At the r2SCAN (unrelaxed) level, the amorphous Ti₀.₅₀(Si,Ge)0.50 contact to Si₀.₅Ge₀.₅ with Si replaced by B at film site 4 (neighbouring atoms 3 Ti, 1 Ge and 2 Si, wide sample 9) shows a segregation energy with respect to a bulk site of -0.16 eV and a ΔSBH for electrons of 0.039 eV.